First-principles data

Tl5Cu14Se10 [C2/m] | DFT-r2SCAN | electrons per atom (filled shells, Tl 6s) 1.9 | band centre from the Fermi level (filled shells, Tl 6s) -5.47 eV | electrons per atom (filled shells, Tl 6p) 1.0 | electrons per atom (filled shells, Cu 3d) 9.8 | band centre from the Fermi level (filled shells, Cu 3d) -2.56 eV | electrons per atom (filled shells, Se 4p) 4.8
La2RhCuZn4 [Amm2] | DFT-r2SCAN | electrons per atom (filled shells, Cu 3d) 9.7 | band centre from the Fermi level (filled shells, Cu 3d) -3.48 eV | electrons per atom (filled shells, Zn 3d) 10 | band centre from the Fermi level (filled shells, Zn 3d) -7.27 eV
La6CoRhIr2 [R3] | DFT-r2SCAN | electrons per atom (filled shells, La 5d) 2.1 | band centre from the Fermi level (filled shells, La 5d) -2.07 eV | electrons per atom (filled shells, La 4f) 0.2 | band centre from the Fermi level (filled shells, La 4f) -1.90 eV | electrons per atom (filled shells, Co 3d) 8.0 | band centre from the Fermi level (filled shells, Co 3d) -1.27 eV
Au2ZnGa [P4/mmm] | DFT-r2SCAN | electrons per atom (filled shells, Ga 4p) 2.4 | band centre from the Fermi level (filled shells, Ga 4p) -4.42 eV
C12H7F4I2NO [P-1] | r2SCAN+rVV10 | electrons per atom (filled shells, N 2p) 2.6 | band centre from the valence band top (filled shells, N 2p) -7.04 eV | electrons per atom (filled shells, I 5p) 4.8 | band centre from the valence band top (filled shells, I 5p) -1.46 eV | electrons per atom (filled shells, F 2p) 5.2 | band centre from the valence band top (filled shells, F 2p) -6.43 eV
HfTaMn [Imma] | DFT-r2SCAN | electrons per atom (filled shells, Hf 5d) 3.0 | band centre from the Fermi level (filled shells, Hf 5d) -1.62 eV | electrons per atom (filled shells, Ta 5d) 4.1 | band centre from the Fermi level (filled shells, Ta 5d) -1.97 eV | electrons per atom (filled shells, Mn 3d) 5.8 | band centre from the Fermi level (filled shells, Mn 3d) -1.76 eV
Ti2NiPdGe2 [Pm] | DFT-r2SCAN | electrons per atom (filled shells, Ti 3d) 2.8 | band centre from the valence band top (filled shells, Ti 3d) -1.92 eV | electrons per atom (filled shells, Ni 3d) 8.8 | band centre from the valence band top (filled shells, Ni 3d) -2.64 eV | electrons per atom (filled shells, Pd 4d) 9.1 | band centre from the valence band top (filled shells, Pd 4d) -4.32 eV
V5Cr [Cmmm] | DFT-r2SCAN | electrons per atom (filled shells, V 3d) 4.0 | band centre from the Fermi level (filled shells, V 3d) -1.46 eV | electrons per atom (filled shells, Cr 3d) 5.3 | band centre from the Fermi level (filled shells, Cr 3d) -1.59 eV
YFe3Ga2 [P6/mmm] | DFT-r2SCAN | electrons per atom (filled shells, Ga 4p) 2.5 | band centre from the Fermi level (filled shells, Ga 4p) -3.18 eV
Ba2ScNpSe6 [P2_1/c] | r2SCAN+rVV10 | electrons per atom (filled shells, Ba 5p) 6.0 | band centre from the valence band top (filled shells, Ba 5p) -12.39 eV | electrons per atom (filled shells, Sc 3d) 1.7 | electrons per atom (filled shells, Np 6d) 2.6 | electrons per atom (filled shells, Np 5f) 4.0 | band centre from the valence band top (filled shells, Np 5f) -1.08 eV
Au4In2AlSn3 [P3m1] | DFT-r2SCAN | electrons per atom (filled shells, Al 3p) 2.0 | band centre from the Fermi level (filled shells, Al 3p) -3.89 eV | electrons per atom (filled shells, Sn 5s) 1.6 | band centre from the Fermi level (filled shells, Sn 5s) -7.09 eV | electrons per atom (filled shells, Sn 5p) 2.6 | band centre from the Fermi level (filled shells, Sn 5p) -3.50 eV
Cs3Sr2CaF9 [P-3m1] | DFT-r2SCAN | electrons per atom (filled shells, Cs 5p) 5.9 | band centre from the valence band top (filled shells, Cs 5p) -4.65 eV | electrons per atom (filled shells, F 2p) 5.8 | band centre from the valence band top (filled shells, F 2p) -0.49 eV
Y4Bi3As [Cmmm] | r2SCAN+rVV10 | electrons per atom (filled shells, Y 4d) 1.9 | electrons per atom (filled shells, Bi 6s) 1.6 | band centre from the Fermi level (filled shells, Bi 6s) -10.82 eV | electrons per atom (filled shells, Bi 6p) 3.9 | band centre from the Fermi level (filled shells, Bi 6p) -2.27 eV | electrons per atom (filled shells, As 4s) 1.6
LaYPd2Ga2 [P-3m1] | DFT-r2SCAN | electrons per atom (filled shells, Pd 4d) 9.2 | band centre from the Fermi level (filled shells, Pd 4d) -3.32 eV | electrons per atom (filled shells, Ga 4s) 1.2 | band centre from the Fermi level (filled shells, Ga 4s) -6.38 eV | electrons per atom (filled shells, Ga 4p) 2.2 | band centre from the Fermi level (filled shells, Ga 4p) -2.12 eV
SmMo2SbO9 [C2/c] | DFT-r2SCAN | electrons per atom (filled shells, Sb 5p) 1.5 | band centre from the valence band top (filled shells, Sb 5p) -3.11 eV | electrons per atom (filled shells, O 2p) 4.8 | band centre from the valence band top (filled shells, O 2p) -2.57 eV
BaSrAuGeSi2 [Fmmm] | DFT-r2SCAN | electrons per atom (filled shells, Ge 4p) 3.5 | band centre from the Fermi level (filled shells, Ge 4p) -2.81 eV | electrons per atom (filled shells, Si 3p) 3.4 | band centre from the Fermi level (filled shells, Si 3p) -3.12 eV
YAgAu2 [Pmmn] | DFT-r2SCAN | electrons per atom (filled shells, Y 4d) 2.2 | band centre from the Fermi level (filled shells, Y 4d) -2.94 eV | electrons per atom (filled shells, Ag 4d) 9.8 | band centre from the Fermi level (filled shells, Ag 4d) -4.86 eV | electrons per atom (filled shells, Au 5d) 9.7 | band centre from the Fermi level (filled shells, Au 5d) -4.70 eV
Sr2Cu5Au12 [R-3m] | DFT-r2SCAN | electrons per atom (filled shells, Cu 3d) 9.8 | band centre from the Fermi level (filled shells, Cu 3d) -2.54 eV | electrons per atom (filled shells, Au 5d) 9.8 | band centre from the Fermi level (filled shells, Au 5d) -4.64 eV
bismuth oxyfluoride [R-3m] | DFT-r2SCAN | electrons per atom (filled shells, Bi 6s) 1.8 | band centre from the valence band top (filled shells, Bi 6s) -7.87 eV | electrons per atom (filled shells, Bi 6p) 1.2 | band centre from the valence band top (filled shells, Bi 6p) -3.67 eV | electrons per atom (filled shells, O 2p) 5.0 | band centre from the valence band top (filled shells, O 2p) -2.14 eV
CaMg2Rh3O8 [R3m] | DFT-r2SCAN | electrons per atom (filled shells, Rh 4d) 7.2 | band centre from the Fermi level (filled shells, Rh 4d) -2.60 eV | electrons per atom (filled shells, O 2p) 5.1 | band centre from the Fermi level (filled shells, O 2p) -4.10 eV
RbBiHgTe3 [Cmcm] | r2SCAN+rVV10 | electrons per atom (filled shells, Rb 4p) 6.0 | band centre from the valence band top (filled shells, Rb 4p) -11.06 eV | electrons per atom (filled shells, Bi 6s) 2.0 | band centre from the valence band top (filled shells, Bi 6s) -10.52 eV | electrons per atom (filled shells, Bi 6p) 2.5 | electrons per atom (filled shells, Hg 5d) 10
C20H18B2N2O12 [P-1] | r2SCAN+rVV10 | electrons per atom (filled shells, O 2p) 4.8 | band centre from the valence band top (filled shells, O 2p) -2.97 eV | electrons per atom (filled shells, N 2p) 3.5 | band centre from the valence band top (filled shells, N 2p) -6.27 eV
CrNi12Sb3 [P4/mmm] | DFT-r2SCAN | electrons per atom (filled shells, Cr 3d) 5.0 | band centre from the Fermi level (filled shells, Cr 3d) -2.29 eV | electrons per atom (filled shells, Ni 3d) 8.9 | band centre from the Fermi level (filled shells, Ni 3d) -2.04 eV | electrons per atom (filled shells, Sb 5s) 1.6 | band centre from the Fermi level (filled shells, Sb 5s) -11.09 eV
Sc5Mg4Al [P4/mmm] | DFT-r2SCAN | electrons per atom (filled shells, Sc 3d) 2.1 | band centre from the Fermi level (filled shells, Sc 3d) -1.02 eV | electrons per atom (filled shells, Al 3p) 2.7 | band centre from the Fermi level (filled shells, Al 3p) -2.25 eV
MnPd3In2 [P4/mmm] | DFT-r2SCAN | electrons per atom (filled shells, In 5p) 2.2 | band centre from the Fermi level (filled shells, In 5p) -3.85 eV
Ag2RhGa [P4/mmm] | DFT-r2SCAN | electrons per atom (filled shells, Ga 4p) 2.2 | band centre from the Fermi level (filled shells, Ga 4p) -3.91 eV
Ca4NiCo3Si8O24 [P1] | r2SCAN+U | electrons per atom (filled shells, Ni 3d) 8.2 | band centre from the valence band top (filled shells, Ni 3d) -2.73 eV | electrons per atom (filled shells, Co 3d) 7.2 | band centre from the valence band top (filled shells, Co 3d) -2.30 eV | electrons per atom (filled shells, Si 3p) 0.9 | band centre from the valence band top (filled shells, Si 3p) -5.64 eV
Sc8Cu2Ag [C2/m] | DFT-r2SCAN | electrons per atom (filled shells, Sc 3d) 1.9 | band centre from the Fermi level (filled shells, Sc 3d) -1.09 eV | electrons per atom (filled shells, Cu 3d) 9.7 | band centre from the Fermi level (filled shells, Cu 3d) -3.28 eV | electrons per atom (filled shells, Ag 4d) 9.7 | band centre from the Fermi level (filled shells, Ag 4d) -5.39 eV
Cr4RuPd [F-43m] | DFT-r2SCAN | electrons per atom (filled shells, Cr 3d) 5.2 | band centre from the Fermi level (filled shells, Cr 3d) -2.45 eV | electrons per atom (filled shells, Ru 4d) 7.3 | band centre from the Fermi level (filled shells, Ru 4d) -2.86 eV | electrons per atom (filled shells, Pd 4d) 9.1 | band centre from the Fermi level (filled shells, Pd 4d) -4.06 eV
Li3Mg2NbO6 [Fddd] | DFT-r2SCAN | electrons per atom (filled shells, Nb 4d) 2.6 | band centre from the valence band top (filled shells, Nb 4d) -3.52 eV | electrons per atom (filled shells, O 2p) 5.2 | band centre from the valence band top (filled shells, O 2p) -1.83 eV
Ni7SiAs2P2 [I4/mmm] | DFT-r2SCAN | electrons per atom (filled shells, As 4p) 3.5 | band centre from the Fermi level (filled shells, As 4p) -3.80 eV | electrons per atom (filled shells, P 3p) 3.7 | band centre from the Fermi level (filled shells, P 3p) -4.37 eV
C10H10N2O2S [Cc] | r2SCAN+rVV10 | electrons per atom (filled shells, C 2p) 2.6 | band centre from the valence band top (filled shells, C 2p) -5.20 eV | electrons per atom (filled shells, H 1s) 0.6 | band centre from the valence band top (filled shells, H 1s) -5.85 eV | electrons per atom (filled shells, O 2p) 4.3 | band centre from the valence band top (filled shells, O 2p) -4.26 eV